Calculated properties

Within r2SCAN+rVV10, the etch step (*Ge)SiH2Cl + HF(g) → *GeH + SiH2ClF(g) (HF breaking the last Si-Ge back bond) on Ge(111), with one H on each top Ge atom (1.25 nm² cell) is found to have a zero-point contribution to the activation barrier measured from the adsorbed reactant of -0.10 eV, a zero-point vibrational energy (ZPVE) contribution to the transition state energy relative to isolated reactants of -0.06 eV, a zero-point vibrational energy (ZPVE) correction to the pre-reaction adsorption energy of 0.05 eV and a ΔZPE of reaction (isolated reactants to isolated products) of 0.02 eV.
Within r2SCAN+rVV10, the etch step (*GeH)(*Si)2Si(OH) + HBr(g) → (*GeH)(*Si)SiBr(OH) + *SiH (HBr breaking the Si-Si back bond) on mixed OH/H termination of Si0.5Ge0.5(100), with OH on the dimer Si and H on the dimer Ge, on alternate sides of the row (site Si initially bonded to O (1.66 Å), Si (2.35 Å), Si (2.37 Å) and Ge (2.47 Å), 1.22 nm² cell) (remark: one random arrangement of the alloy; other bonds change too) is found to have a zero-point energy contribution to the activation energy from the adsorbed state of -0.03 eV, a ZPE correction to ETS (referenced to separated reactants) of 0.02 eV and a ΔE_ZPE for the reaction, from isolated reactants to product of 0.07 eV.
Within r2SCAN+rVV10, the etch step (*O)2SiF2 + HCl(g) → (*O)SiClF2 + *OH (HCl breaking the Si-O back bond; once the site has reacted with 1 HF) on amorphous SiO2 with a surface concentration of 1.4 free –OH sites/nm² (fourfold-coordinated Si, initially 1.58/1.58 Å from its F neighbors and 1.59/1.61 Å from its O neighbors, 1.59 Å bond dissociates, 1.45 nm² simulation cell) (remark: one patch of a glass that a learned potential made; one site of one small amorphous model; the surface is metastable, as it has a lower form) is found to have a zero-point contribution to the activation barrier measured from the adsorbed reactant of 0.09 eV, a zero-point vibrational energy (ZPVE) contribution to the transition state energy relative to isolated reactants of 0.15 eV, a zero-point vibrational energy (ZPVE) correction to the pre-reaction adsorption energy of 0.05 eV and a ΔZPE_rxn (separated reactants → product) of 0.11 eV.